Simulation summary

When orthorhombic Tl6Sr7Br2 in Cmmm, No. 65 is calculated with r²SCAN+rVV10, the calculated band gap is 0.00 eV.